Q: What does HSE06-D3(BJ)//r2SCAN+rVV10 give for the reaction O-Co(C5H5)* + MeOH → O-Co(OMe)* + CpH (co-reactant's ligand exchange; following O-H* + CoCp2 → O-Co(C5H5)* + CpH; the grafted Co is bonded to one O and one OH of the surface) on alpha-cristobalite SiO$_{2}$ (101) surface, single silanol coverage 4.9 /nm² (surface supercell of 1.63 nm²) (remark: not checked against measurements; the reference surface isn't in its lowest form; the reference surface relaxed to a lower form)?
A: The reaction energy with both reactants and products at infinite separation is 0.48 eV, the energy of the adsorbed products relative to the separated reactants, before desorption is -0.41 eV and the energy needed to release the adsorbed product into the gas phase is 0.88 eV.

Task: estimate the optB88-vdW//rev-vdW-DF2 result for the bond scission of adsorbed Ni(CH$_{2}$CHCH$_{2}$)(CH$_{2}$CHCH) that gives Ni(CH$_{2}$CHCH$_{2}$)* and CH$_{2}$CHCH* on the Al-terminated (100) surface of NiAl (remark: this method puts whole depositions too far uphill).
Answer: reaction energy with each species adsorbed separately -0.42 eV

Q: What does RPBE//rev-vdW-DF2 give for the decomposition of N$_{2}$O* into NO* and N* over Ru(0001) with MeCp preadsorbed at 1.9 × 10¹⁴ cm⁻² (A = 1.59 nm²) (remark: not checked against measurements)?
A: The reaction energy with each species adsorbed separately is -2.23 eV.

Q: What does r2SCAN on r2SCAN+rVV10 geometries give for the reaction Si-Si + CH3OH → Si-OCH3 + H-Si of one molecule with one Si-Si bond in amorphous hydrogenated silicon carbide (a-SiC:H) containing 42 at.% hydrogen (Si$_{40}$C$_{44}$H$_{60}$ model) (lowest among the bonds of this kind examined) (remark: the same calculation in r2SCAN+rVV10 missed its lab check on reaction energies; the glass is a bond-switching model)?
A: The overall reaction energy from the free gas molecule and guest-free glass to the product (negative if downhill) is -0.01 eV.

Task: estimate the optB88-vdW//rev-vdW-DF2 result for the reaction AlCl3I* → AlCl2I* + Cl* on Al/Cu-terminated θ-CuAl2(101) (remark: this method puts whole depositions too far uphill).
Answer: reaction energy with each species adsorbed separately -0.49 eV

Q: What does RPBE//rev-vdW-DF2 give for hydrogen transfer from cyclo[C(CH$_{3}$)N(CH$_{3}$)SiH$_{2}$N(CH$_{3}$)]* to the Ni/Si-terminated NiSi(010) surface (axes b < a < c), giving cyclo[C(CH$_{3}$)N(CH$_{3}$)SiHN(CH$_{3}$)]* + H* (remark: not checked against measurements)?
A: The reaction energy with each species adsorbed separately is -0.20 eV.

Task: estimate the r2SCAN+rVV10//rev-vdW-DF2 result for CF$_{2}$O* → CFO* + F* on Rh(100) (remark: not checked against measurements).
Answer: reaction energy with each species adsorbed separately -1.00 eV

Task: estimate the rev-vdW-DF2//r2SCAN+rVV10 result for the reaction Si2H5* → SiH2* + SiH3* (decomposition of an adsorbed fragment; the group's SiH3 moves to a surface Si atom that is two bonds from its site, and its Si atom bonds to a surface Ge atom that is two bonds from its site) at the two atoms of one dimer (Si-Si2H5 and Si-H) on otherwise bare Si$_{0.5}$Ge$_{0.5}$(001)-2×1 surface, biaxially strained by −2.0% to match the in-plane lattice of Si (surface supercell of 2.36 nm²) (remark: not checked against measurements; one random arrangement of the alloy; other bonds change too; the product isn't quite the equation's; the reference surface isn't in its lowest form).
Answer: reaction energy (ΔE$_{rxn}$) 1.53 eV

Q: What does rev-vdW-DF2 give for the reaction SiF* → F* + Si* on Si-terminated tetragonal WSi2(112) precovered with 4.8 Cl per nm² (A = 1.24 nm²) (remark: not checked against measurements; the surface itself rearranges; the layer rearranges into a higher form than its reference, and a lower one may exist)?
A: The reaction energy with each species adsorbed separately is 0.11 eV.

Task: estimate the RPBE//r2SCAN+rVV10 result for the etch step (*Sb)2(*SbF)GaF → the surface without it + GaF(g) (GaF leaving; once the site has reacted with 1 F2) on adsorbate-free GaSb(110) (cell area 1.58 nm²) (remark: not checked against measurements; it's only for a move to another site).
Answer: ΔE to the adsorbed final state, prior to desorption 0.48 eV

Task: estimate the rev-vdW-DF2 on r2SCAN+rVV10 geometries result for the reaction P=O + HCl → P(Cl)-OH of one molecule with one P=O bond in Si$_{28}$B$_{6}$P$_{4}$O$_{75}$ model of BPSG with three B and two P for every 14 Si (at one 1.46 Å bond picked as typical, with the attacked P bonded to 4 O, and the double bond's O to 1 P) (remark: the same calculation in r2SCAN+rVV10 missed its lab check on reaction energies; the glass is a bond-switching model; the molecule splits at another bond first).
Answer: overall reaction energy from the free gas molecule and guest-free glass to the product (negative if downhill) 0.83 eV

Task: estimate the r2SCAN+rVV10//rev-vdW-DF2 result for the reaction SiH3Cl* → SiH2Cl* + H* on Si-terminated IrSi(011) (axes b < a < c) precovered with 2.5 CH2CHCH2 per nm² (1.57 nm² cell) (remark: not checked against measurements).
Answer: reaction energy with each species adsorbed separately -2.47 eV